Simulation summary

wet-etch step in which H3PO4 in water breaks the Si-O bond of the SiO2 cluster model SiF3-OSi(OH)3, 3 additional explicit water molecules, 1 M etchant, associative pathway, not the lowest path found by LC-ωPBE-D3(BJ)/SMD//B3LYP-D4 (remark: this method missed its lab check) -> Gibbs energy barrier at 25 °C (largest rise from the reactants or any minimum reached first) 63.5 kJ/mol
the aqueous cleavage of the Si-C bond of Si(OH)3-CH3 (a cluster model of a low-k organosilicate) by HF2⁻, 3 further explicit waters, etchant at 1 mol/L, associative path by ωB97M-V/C-PCM//B3LYP-D4 (remark: this method missed its lab check; B3LYP-D4 and ωB97M-V disagree, so the saddle may be misplaced) -> Gibbs energy barrier at 25 °C (largest rise from the reactants or any minimum reached first) 158.1 kJ/mol, log10 of the Eyring rate per bond in s⁻¹ (25 °C, 1 mol/L of etchant) -14.9
bond-breaking attack of aqueous HF2⁻ on the Si–Cl bond of a Si(OSiH3)2(OH)-Cl cluster modeling a residual Cl impurity in SiO2, 1 M etchant, +3 explicit H2O, direct reaction, no adduct formed by ωB97M-V/SMD//B3LYP-D4 (remark: this method missed its lab check) -> Gibbs energy barrier at 25 °C (largest rise from the reactants or any minimum reached first) 36.0 kJ/mol, log10 of the Eyring rate per bond in s⁻¹ (25 °C, 1 mol/L of etchant) 6.5, log10 of the second-order Eyring rate constant per bond in L mol⁻¹ s⁻¹ (25 °C, dilute limit) 6.5
Si–O bond scission in aqueous Si(OH)3-OSi(OH)3, a molecular model of SiO2, by H2O with the aid of NH3, 1 M etchant, 3 more waters treated explicitly, associative channel by ωB97M-V/SMD//B3LYP-D4 (remark: this method missed its lab check) -> Gibbs energy barrier at 25 °C (largest rise from the reactants or any minimum reached first) 53.9 kJ/mol, log10 of the Eyring rate per bond in s⁻¹ (25 °C, 1 mol/L of etchant) 3.4, log10 of the second-order Eyring rate constant per bond in L mol⁻¹ s⁻¹ (25 °C, dilute limit) 3.4
Hf silicate Hf-O bond cleavage by HCl (HfF3-OSi(OH)3 cluster, water as solvent), 3 additional explicit water molecules, 1 M preassociated etchant, incoming ligand binds to the metal first by ωB97M-V/SMD//B3LYP-D4 (remark: this method missed its lab check; the metal has fewer neighbors than in many solids, so may react far more easily than its film; the metal may hold too few waters; ωB97M-V's barriers on metals are below measured ones; forms with a further bridge, which can be much lower, were left out) -> Gibbs energy barrier at 25 °C (largest rise from the reactants or any minimum reached first) 24.1 kJ/mol, log10 of the Eyring rate per bond in s⁻¹ (25 °C, 1 mol/L of preassociated etchant) 8.6
acidic Ga–P hydrolysis (cluster: Ga(OH)2(H2O)-PH2, model for: GaP, etchant: aq. H3O⁺), microsolvated by 4 additional H2O, c(etchant) = 1 mol/L, bond hydrolysis by LC-ωPBE-D3(BJ)/SMD//B3LYP-D4 (remark: this method missed its lab check; the metal has fewer neighbors than in many solids, so may react far more easily than its film; the metal may hold too few waters; ωB97M-V's barriers on metals are below measured ones) -> Gibbs energy barrier at 25 °C (largest rise from the reactants or any minimum reached first) 54.5 kJ/mol, log10 of the Eyring rate per bond in s⁻¹ (25 °C, 1 mol/L of etchant) 3.2
water-induced silicon–nitrogen bond rupture in a cluster model of polysilazane or hydrogen-rich nitride, SiH2(NH2)-NHSiH3, in aqueous media, associative mechanism, in pure water, 3 extra water molecules treated explicitly by DLPNO-CCSD(T)/CBS//B3LYP-D4 plus ωB97M-V/SMD solvation (remark: this method missed its lab check; ωB97M-V's Si-N barriers are far below those from measured etch rates) -> Gibbs energy barrier at 25 °C (largest rise from the reactants or any minimum reached first) 89.8 kJ/mol, log10 of the Eyring rate per bond in s⁻¹ (25 °C, in pure water) -2.9
Ge–H oxidation reaction of GeH(GeH3)(OH)-H (a model cluster for germanium) with the HO2⁻ ion in aqueous solution, multistep oxidation in 1 M etchant with 3 extra explicit solvent waters by PBE0-D3(BJ)/SMD//B3LYP-D4 (remark: this method missed its lab check; ωB97M-V's barriers for Ge and SiGe are far above those from measured etch rates) -> Gibbs energy barrier at 25 °C (largest rise from the reactants or any minimum reached first) 99.2 kJ/mol, log10 of the Eyring rate per bond in s⁻¹ (25 °C, 1 mol/L of etchant) -4.6